Simulation summary

Ca2AgCu2 (C2/c), (010) surface, 8.4 Å film by DFT (PBEsol) => DOS within ~0.2 eV of EF 0.521 states/eV per atom